Calculated properties

a-SiO2 with a free-OH surface coverage of 1.4 groups/nm², etch step (*O)2Si(OH)2 + H2O(g) + H2O(g) → (*O)Si(OH)3 + *OH + H2O(g) (H2O breaking the Si-O back bond, with a second H2O as the proton's relay; once the site has reacted with 1 H2O), Si center with Si-O distances of 1.61, 1.62, 1.63 and 1.63 Å before reaction, 1.63 Å bond cleaved, 1.45 nm² simulation cell by HSE06-D3(BJ)//r²SCAN+rVV10 with a ωB97M-V cluster correction (remark: r2SCAN+rVV10 missed its lab check on barriers; one patch of a glass that a learned potential made; one site of one small amorphous model; the barrier may be largely the molecule's release from another site; the surface is metastable, as it has a lower form) -> E_a (from the adsorbed state) 0.92 eV, energy of the transition state with respect to the infinitely separated reactants -0.28 eV, E_a,rev (from adsorbed products) 0.28 eV